First-principles data

[RPBE on rescaled rev-vdW-DF2 geometries] layer of atomic F on the Mo(110) surface, 5.3 at./nm² of F (remark: the same calculation in rev-vdW-DF2 missed its lab check on pure metals): mean adsorption energy per F atom (F taken from gaseous HF minus ½ H2, negative if exothermic) = -1.06 eV